Calculated properties

We ran band alignment (HSE06, as a correction to r2SCAN) on the (010) surface of MgNb2O6 (Pbcn) (remark: about 0.7 eV more on a face of like energy) and found that its conduction-band discontinuity ΔE_C relative to cubic SiC at the HSE06 level is 1.13 eV. When the (110) surface of ZnTa2O6 (P42/mnm) is calculated with band alignment (HSE06, as a correction to r2SCAN), the conduction-band discontinuity ΔE_C relative to cubic SiC at the HSE06 level is 0.43 eV, the HSE06 valence band offset (hole barrier) from cubic SiC is 1.84 eV and the minimum band offset relative to cubic SiC at the most stable surface (HSE06) is 0.43 eV. We ran band alignment (HSE06, as a correction to r2SCAN) on the (001) surface of Zn3O(SO4)2 (Cmcm) (remark: from the mean of two faces 0.8 eV apart; about 1.7 eV less on a face of like energy) and found that its conduction-band discontinuity ΔE_C relative to cubic SiC at the HSE06 level is 1.81 eV. When the monoclinic Ga4TiO8 (010) surface (#12) (against: SiC) is calculated with band alignment (HSE06, as a correction to r2SCAN), the conduction-band discontinuity ΔE_C relative to cubic SiC at the HSE06 level is 0.63 eV, the HSE06 valence band offset (hole barrier) from cubic SiC is 1.40 eV and the HSE06 minimum band offset with respect to cubic SiC is 0.63 eV. We ran band alignment (HSE06, as a correction to r2SCAN) on the monoclinic BaTeO3 (001) surface (#11) (atoms: as cut, against: SiC) and found that its conduction-band discontinuity ΔE_C relative to cubic SiC at the HSE06 level is 2.11 eV, its HSE06 valence band offset (hole barrier) from cubic SiC is -0.44 eV and its HSE06 minimum band offset with respect to cubic SiC is -0.44 eV. When the (100) surface of beta-Ga2O3 (C2/m) is calculated with band alignment (HSE06, as a correction to r2SCAN), the conduction-band discontinuity ΔE_C relative to cubic SiC at the HSE06 level is 0.45 eV, the HSE06 valence band offset (hole barrier) from cubic SiC is 1.49 eV and the minimum band offset relative to cubic SiC at the most stable surface (HSE06) is 0.45 eV. When the monoclinic TaNbO2N2 (110) surface (#12) is calculated with band alignment (HSE06, as a correction to r2SCAN), the conduction-band discontinuity ΔE_C relative to cubic SiC at the HSE06 level is -0.10 eV, the HSE06 valence band offset (hole barrier) from cubic SiC is 0.94 eV and the minimum band offset relative to cubic SiC at the most stable surface (HSE06) is -0.10 eV. We ran band alignment (HSE06, as a correction to r2SCAN) on the monoclinic HoTaO4 (010) surface (#15) (remark: 4f levels left out) and found that its conduction-band discontinuity ΔE_C relative to cubic SiC at the HSE06 level is 1.37 eV, its HSE06 valence band offset (hole barrier) from cubic SiC is 2.12 eV and its minimum band offset relative to cubic SiC at the most stable surface (HSE06) is 1.37 eV.